Calculated properties

Task: estimate the PBEsol result for tiemannite (HgSe).
Answer: highest zone-centre vibration of the computed cell 165.8 cm⁻¹

Q: What does r2SCAN+rVV10 give for Zn₄S₃Te [Pmm2]?
A: The highest zone-centre vibration of the computed cell is 303.7 cm⁻¹.

Task: estimate the HSE06 result for TiAg3 [P63/mmc] (remark: doubtful).
Answer: highest zone-centre vibration of the computed cell 205.1 cm⁻¹ and energy of mixing from Ti and Ag in the P63/mmc structure 150.7 meV/atom

Task: estimate the PBEsol result for Na₂BeGeSeS₃ [P1].
Answer: highest zone-centre vibration of the computed cell 554.4 cm⁻¹, energy of mixing from Na2BeGeSe4 and Na2BeGeS4 in the I-4 structure 1.06 meV/atom and hole mass (harmonic mean over directions) 0.585 m_e

Q: What does rVV10 give for MgZn2Cl6 [C2/m]?
A: The highest zone-centre vibration of the computed cell is 317.9 cm⁻¹.

Task: estimate the PET-OMat-S (machine-learned potential) result for TaAu [P4/mmm].
Answer: highest zone-centre vibration of the computed cell 151.8 cm⁻¹

Q: What does HSE06 give for Sr₂Ca₂Mg₂Sb₂AsP [Cm]?
A: The highest zone-centre vibration of the computed cell is 294.5 cm⁻¹ and the energy of mixing from Sr2Ca2Mg2AsP3 and Sr2Ca2Mg2Sb3As in the Cm structure is 21.45 meV/atom.

Task: estimate the HSE06+D3(BJ) result for CdHg2S3 [P1].
Answer: highest zone-centre vibration of the computed cell 352.9 cm⁻¹

Task: estimate the HSE06 result for the copper aluminum sulfide CuAlS₂ [R3̄m].
Answer: highest zone-centre vibration of the computed cell 479.9 cm⁻¹

Task: estimate the HSE06 result for the silver aluminum gallium sulfide Ag₃Al₂GaS₆ [P31m].
Answer: highest zone-centre vibration of the computed cell 418.6 cm⁻¹ and energy of mixing from AgAlS2 and AgGaS2 in the P3m1 structure 1.094 meV/atom

Q: What does HSE06 give for the sodium lithium copper sulfide NaLi₃Cu₄S₄ [C2/m]?
A: The highest zone-centre vibration of the computed cell is 344.8 cm⁻¹ and the energy of mixing from NaCuS and LiCuS in the P63/mmc structure is 5.659 meV/atom.

Task: estimate the N12 result for the aluminum indium nitride AlInN₂ [P4̄m2].
Answer: highest zone-centre vibration of the computed cell 656.6 cm⁻¹ and energy of mixing from AlN and InN in the F-43m structure 70.09 meV/atom

Task: estimate the r2SCAN+D3(BJ) result for Zr3SeS2H3Cl3 [Cm].
Answer: highest zone-centre vibration of the computed cell 1366 cm⁻¹ and energy of mixing from ZrSHCl and ZrSeHCl in the R3m structure 0.356 meV/atom

Task: estimate the r²SCAN result for the lead cadmium telluride Pb₃CdTe₄ [Pmmm].
Answer: highest zone-centre vibration of the computed cell 114.3 cm⁻¹

Task: estimate the rVV10 result for GaSe [C2/m] (remark: doubtful: it relaxed to a cell whose proportions differ from the given one's by over 8%).
Answer: highest zone-centre vibration of the computed cell 287.8 cm⁻¹

Task: estimate the r²SCAN result for RuGe [Pm-3m].
Answer: highest zone-centre vibration of the computed cell 247.7 cm⁻¹, Poisson's ratio (Hill average) 0.351, longitudinal speed of sound in a polycrystal 5.623 km/s, transverse speed of sound in a polycrystal 2.696 km/s and elastic Debye temperature 377.5 K

Q: What does PBEsol+U give for CoPSe [P2₁3]?
A: The highest zone-centre vibration of the computed cell is 404.2 cm⁻¹.

Task: estimate the GFN1-xTB (tight binding) result for B2NAs [Pmn21].
Answer: highest zone-centre vibration of the computed cell 932.9 cm⁻¹

Q: What does PBEsol give for InGa₄P₄Sb [Cm]?
A: The highest zone-centre vibration of the computed cell is 367.2 cm⁻¹ and the energy of mixing from In5P4Sb and Ga5P4Sb in the Cm structure is 6.543 meV/atom.

Q: What does HSE06 give for ZnGePSb [Cc]?
A: The highest zone-centre vibration of the computed cell is 369.4 cm⁻¹.

Q: What does r²SCAN give for Si₃GeO₈ [P1]?
A: The highest zone-centre vibration of the computed cell is 1160 cm⁻¹ and the energy of mixing from SiO2 and GeO2 in the I-4 structure is 8.080 meV/atom.

Q: What does PET-MAD-S 1.6 (machine-learned potential) give for Ga₂SbTe₃Se [Cm]?
A: The highest zone-centre vibration of the computed cell is 248.2 cm⁻¹.

Task: estimate the MACE-MPA-0 (machine-learned potential) result for intermetallic MnFe₂Al₃ [Cmmm].
Answer: highest zone-centre vibration of the computed cell 350.9 cm⁻¹

Q: What does PBEsol+D3(BJ) give for ZnCdN₄F₄ [C2/m] (remark: doubtful: the result may have an error that comes from the set-up or the analysis)?
A: The highest zone-centre vibration of the computed cell is 2306 cm⁻¹.

Q: What does r²SCAN give for MgZnSeS [Pna2₁]?
A: The highest zone-centre vibration of the computed cell is 352.3 cm⁻¹ and the energy of mixing from MgZnS2 and MgZnSe2 in the Pna21 structure is 0.738 meV/atom.

Q: What does PET-OMat-S (machine-learned potential) give for MnPt [Pmma] (remark: doubtful: it relaxed to a cell whose proportions differ from the given one's by over 8%)?
A: The highest zone-centre vibration of the computed cell is 226.4 cm⁻¹.

Q: What does LDA give for HfCl₂I₂ [P2/c]?
A: The highest zone-centre vibration of the computed cell is 313.1 cm⁻¹.

Q: What does SevenNet-0 (machine-learned potential) give for intermetallic LaFeCo₂ [C2/m]?
A: The highest zone-centre vibration of the computed cell is 240.4 cm⁻¹.

Q: What does rVV10 give for the bismuth telluride Bi₂Te₃ [C2/m]?
A: The highest zone-centre vibration of the computed cell is 135.2 cm⁻¹.

Task: estimate the optPBE-vdW result for Tl₂SBr₆ [Fm3̄m].
Answer: highest zone-centre vibration of the computed cell 278.5 cm⁻¹

Task: estimate the PBEsol result for NaLi2Tl2Br5 [Cm].
Answer: highest zone-centre vibration of the computed cell 321.3 cm⁻¹

Task: estimate the N12 result for BaHBrCl [Pm].
Answer: highest zone-centre vibration of the computed cell 4420 cm⁻¹ and energy of mixing from BaHBr2 and BaHCl2 in the P2/m structure 11.74 meV/atom